Calculated properties

According to mBEEF, monoclinic S3SeSn4 (space group Pm, #6) (remark: doubtful: it includes the strain energy of another functional's geometry) has a total energy with respect to the Cm configuration with 50% unlike-atom pairs of 2.130 meV/atom.
According to HSE06, Ag2CdGeSeTe3 (space group Ama2) (remark: doubtful: it includes the strain energy of another functional's geometry) has a total energy with respect to the Cm configuration with 50% unlike-atom pairs of 4.699 meV/atom.
According to r2SCAN, orthorhombic Ag2GeHgSeTe3 (space group Aem2, #39) (Cm ordering, 42% unlike pairs) has a total energy with respect to the Cm configuration with 50% unlike-atom pairs of 1.491 meV/atom.
According to GFN1-xTB (tight binding), Ga3Al5As8 (space group Cm) (Cm order with 58% unlike pairs) has a total energy with respect to the Cm configuration with 50% unlike-atom pairs of -2.314 meV/atom.
At the rSCAN level, Li2PbGeS3Se (space group Cmm2) (Cm order with 44% unlike pairs) (remark: doubtful: it includes the strain energy of another functional's geometry) shows a total energy with respect to the Cm configuration with 50% unlike-atom pairs of 2.323 meV/atom.
According to PBEsol, Si2GeC3 (space group Cm) (Cm order with 33% unlike pairs) has a total energy with respect to the Cm configuration with 50% unlike-atom pairs of 6.094 meV/atom.
At the HSE06 level, Ti4CoNi3 (space group P-1) (P-1 order with 50% unlike pairs) (remark: doubtful: it includes the strain energy of another functional's geometry) shows a total energy with respect to the Cm configuration with 50% unlike-atom pairs of -2.819 meV/atom.
According to r2SCAN, monoclinic Cu2S3SiTeZn (space group Cc, #9) (remark: doubtful: it includes the strain energy of another functional's geometry) has a total energy with respect to the Cm configuration with 50% unlike-atom pairs of 23.53 meV/atom.
At the HSE06 level, Ag2CdSiSeTe3 (space group Cm) (P1 order with 50% unlike pairs) (remark: doubtful: the differences between the cells may be largely numerical noise or rounding) shows a total energy with respect to the Cm configuration with 50% unlike-atom pairs of -0.057 meV/atom.
At the r2SCAN+D3(BJ)-ATM level, monoclinic SSe3Sn2 (space group Cm, #8) (Cm ordering, 46% unlike pairs) shows a total energy with respect to the Cm configuration with 50% unlike-atom pairs of 0.106 meV/atom.